alpha-cristobalite SiO$_{2}$ (101) surface carrying 4.9 × 10¹⁴ single silanols/cm², band of the Ge-O stretch of OH bonded to Ge (one mode per cell) at the reacting site before the step Ge-O-H* + HfCl4 → Ge-O-HfCl3* + HCl (earlier: GeCl4 binds at O-H and loses Cl as HCl, then H2O replaces the grafted group's Cl with OH, releasing HCl (three times)), 1.6 nm² cell by PBEsol (remark: not checked against measurements) → infrared intensity I$_{⊥}$ (per cell, field perpendicular to the surface plane) 1.9 km/mol
β-Si$_{3}$N$_{4}$(0001) with 6.0 NH$_{2}$/nm² and 6.0 NH/nm², band of the Si-N stretch of NH2 bonded to Si (3 modes per cell) at the reacting site before the step N-H* + RuCp2 → N-Ru(C5H5)* + CpH, 1.5 nm² cell by r2SCAN+rVV10 (remark: not checked against measurements) → infrared intensity I$_{⊥}$ (per cell, field perpendicular to the surface plane) 71 km/mol
otherwise H-passivated Si(001)-(2×1) surface, band of the rock of SiH3 bonded to Ge (2 modes per cell) at the reacting site after the step SiH3CH3(g) → SiH3* + CH3* (at the two atoms of one dimer (bare Si and bare Ge)), 2.4 nm² cell by PBEsol (remark: not checked against measurements; the product may have lower forms; rough, from few k-points) → I$_{IR}$ per cell (in-plane, x + y) 25 km/mol